Within LAK on r2SCAN geometries, an In atom (bonded to 5 O; 3.23 Å from the defect) at an O vacancy holding two H (charge 0; as two H on metals; the missing O was bonded to 2 In and 2 Ga; nearest metals Ga at 1.8 Å, In at 2.1 Å, Ga at 2.4 Å, In at 2.5 Å and In at 3.6 Å) in a-InGaZnO4 (cooling rate 270 K/ps) (remark: such values missed their lab check, which had only other elements; a learned potential made the glass; the sign means little, as η is near 1) is found to have a quadrupole coupling C_Q of ¹¹⁵In of -233 MHz.